compound; symmetry; case; method; remark; result
a single Fe adatom at a close-packed step of Pt(100); -; -; transition-state theory on RPBE with r2SCAN+rVV10's prefactor; "the same calculation in r2SCAN+rVV10 missed its lab check on barriers; the prefactor is assumed, and may be tenfold off"; "frequency per pathway of exchange descent at the step edge at 25 °C 680 s⁻¹; frequency per pathway of exchange descent at the step edge at 100 °C 65000 s⁻¹; frequency per pathway of exchange descent at the step edge at 250 °C 1.2e+07 s⁻¹; frequency per pathway of exchange descent at the step edge at 400 °C 2.1e+08 s⁻¹"
Ag/Cu(110) (single adatom, 1.5% biaxial compression); -; -; r2SCAN+rVV10; -; "adatom–Cu bond length (shortest) at the most stable site 2.59 Å; height above the topmost atom of the clean surface at the most stable adsorption site 1.41 Å; atoms-in-molecules (AIM) charge at the lowest-energy site -0.07 e; adatom local spin magnetic moment, magnitude, by Hirshfeld analysis at the energetically most favorable site 0.00 μB"
α-Al2O3; R-3c; La on Al's site next to a vacancy of Al, charge -3, atom: Al with 6 O at 1.84 to 1.98 Å, 2.4 Å from the defect; PBEsol ΔSCF on r2SCAN geometries; such values missed their lab check, which had only other elements; Al 2p binding energy shift with respect to the pristine bulk -1.50 eV
galena (lead sulfide); Fm3̄m; Cᵢ; r2SCAN+rVV10; this charge state isn't settled; Bader charge of the C atom in charge state 0 -0.83 e
aminated m-HfO₂(001) surface with bridging NH₂ and bridging OH coverages of 3.8 and 3.8 nm⁻², respectively; -; "surface Hf atom (bonded to 5 O and N, and to F of the adsorbate; 1.1 Å below the adsorbate-free surface's top heavy atom; one of 2 alike) beside reacted hexafluorobutadiene (split into C4F5 (on O) and F (on Hf)), coverage 0.95 per nm²"; HSE06 ΔSCF on r2SCAN+rVV10 geometries; "its lab check passed, but had no case like this; the surface is metastable, as it has a lower form; other products may be lower; less sure for a transition metal in a compound"; Hf 4f7/2 chemical shift referenced to the substrate's own Hf 4f7/2 line -0.18 eV
clean (0001) surface of cobalt; -; "surface Co atom (bonded to 9 Co, and to N of the adsorbate; 0.3 Å above the adsorbate-free surface's top heavy atom) beside intact adsorbed NMe3, coverage 1.19 per nm²"; PBEsol ΔSCF on r2SCAN+rVV10 geometries; "its lab check passed, but had no case like this; about the mean of a spin-split line"; Co 2p3/2 chemical shift referenced to the substrate's own Co 2p3/2 line -0.15 eV
amorphous InGaZnO4 of low density (5.24 g/cm³); -; "O atom (bonded to 2 Ga and 1 Zn; 2.98 Å from the defect) at an O vacancy with one H 2.8 Å away (charge -1; as H on metal; the missing O was bonded to 2 Ga and 2 Zn; the metals nearest to the vacant site are Ga at 1.5 Å, Ga at 1.6 Å, Zn at 2.5 Å, Zn at 2.8 Å and Ga at 3.6 Å)"; r²SCAN; "not checked against measurements; a learned potential made the glass; metals trap two of the electrons, and in HSE06 such forms are almost never as stable as charge +1; without the cell's charged background, about 0.2 eV higher per unit of positive charge; with the core hole its sign may differ"; "initial-state contribution to the O 1s binding energy shift from the average over O atoms in the defect-free film 0.23 eV; initial-state O 1s core-level shift (CLS) from the same atom's binding energy in the pristine structure -0.16 eV"
amorphous In-Ga-Zn oxide (In:Ga:Zn = 3:2:1); -; "Ga atom (neighbours O at 1.80, 1.83, 1.84 and 1.99 Å; nearest metal In at 2.89 Å; 2.34 Å from the defect) at an O vacancy (charge +2; the missing O was bonded to 2 In and 1 Ga; nearest metals Ga at 2.3 Å, In at 2.5 Å, In at 2.6 Å, Zn at 2.9 Å and In at 3.1 Å)"; r²SCAN; "such values missed their lab check; a learned potential made the glass"; "⁷¹Ga C_Q 29.6 MHz; electric field gradient asymmetry parameter 0.36"